monoclinic IrLa<sub>8</sub>Ru<sub>3</sub> [Cm], Ir-193 Moessbauer spectrometry by DFT-r2SCAN => quadrupole splitting ΔE<sub>Q</sub> of Ir 1.95 mm/s, V<sub>zz</sub> at the Ir nucleus 11.8 ×10²¹ V/m², asymmetry parameter of the electric field gradient at Ir 0.64
monoclinic Ca<sub>8</sub>Ir<sub>2</sub>Pt [Cm], Ir-193 Moessbauer spectrometry by DFT-r2SCAN => quadrupole splitting ΔE<sub>Q</sub> of Ir -1.76 mm/s, V<sub>zz</sub> at the Ir nucleus -11.3 ×10²¹ V/m², asymmetry parameter of the electric field gradient at Ir 0.18
SrAuGe3 [I4mm], 197Au Mössbauer spectrum by DFT-r2SCAN => quadrupole splitting ΔE<sub>Q</sub> of Au -0.68 mm/s, V<sub>zz</sub> at the Au nucleus -6.42 ×10²¹ V/m², asymmetry parameter of the electric field gradient at Au 0.00
trigonal AuCo<sub>8</sub>Zr<sub>3</sub> [P3m1], Au-197 Moessbauer spectrometry by DFT-r2SCAN => quadrupole splitting ΔE<sub>Q</sub> of Au -0.05 mm/s, V<sub>zz</sub> at the Au nucleus -0.51 ×10²¹ V/m², asymmetry parameter of the electric field gradient at Au 0.00
tetragonal Au<sub>2</sub>ScSr [P4/mmm], Au-197 Moessbauer spectrometry by DFT-r2SCAN => quadrupole splitting ΔE<sub>Q</sub> of Au -0.82 mm/s, V<sub>zz</sub> at the Au nucleus -7.70 ×10²¹ V/m², asymmetry parameter of the electric field gradient at Au 0.00
NbAuZn2 [P4/mmm], 197Au Mössbauer spectrum by DFT-r2SCAN => quadrupole splitting ΔE<sub>Q</sub> of Au 0.72 mm/s, V<sub>zz</sub> at the Au nucleus 6.75 ×10²¹ V/m², asymmetry parameter of the electric field gradient at Au 0.00
Na4IrO5 [P-1], 193Ir Mössbauer spectrum by DFT-r2SCAN => quadrupole splitting ΔE<sub>Q</sub> of Ir -2.99 mm/s, V<sub>zz</sub> at the Ir nucleus -19.0 ×10²¹ V/m², asymmetry parameter of the electric field gradient at Ir 0.36
trigonal IrO<sub>8</sub>SrV<sub>2</sub> [P-3m1], Ir-193 Moessbauer spectrometry by DFT-r2SCAN => quadrupole splitting ΔE<sub>Q</sub> of Ir 2.50 mm/s, V<sub>zz</sub> at the Ir nucleus 14.4 ×10²¹ V/m², asymmetry parameter of the electric field gradient at Ir 0.89
orthorhombic Au<sub>2</sub>PRbS<sub>4</sub> [I222], Au-197 Moessbauer spectrometry by r²SCAN+rVV10 => quadrupole splitting ΔE<sub>Q</sub> of Au -4.90 mm/s, V<sub>zz</sub> at the Au nucleus -45.8 ×10²¹ V/m², asymmetry parameter of the electric field gradient at Au 0.23
monoclinic AuBi<sub>3</sub>Ni [P2<sub>1</sub>/m], Au-197 Moessbauer spectrometry by r²SCAN+rVV10 => quadrupole splitting ΔE<sub>Q</sub> of Au -1.11 mm/s, V<sub>zz</sub> at the Au nucleus -10.5 ×10²¹ V/m², asymmetry parameter of the electric field gradient at Au 0.04
orthorhombic Ga<sub>4</sub>IrPtSc<sub>2</sub> [Amm2], Ir-193 Moessbauer spectrometry by DFT-r2SCAN => quadrupole splitting ΔE<sub>Q</sub> of Ir 1.79 mm/s, V<sub>zz</sub> at the Ir nucleus 11.6 ×10²¹ V/m², asymmetry parameter of the electric field gradient at Ir 0.05
Ca3IrGa3 [C2/m], 193Ir Mössbauer spectrum by DFT-r2SCAN => quadrupole splitting ΔE<sub>Q</sub> of Ir 1.39 mm/s, V<sub>zz</sub> at the Ir nucleus 8.27 ×10²¹ V/m², asymmetry parameter of the electric field gradient at Ir 0.75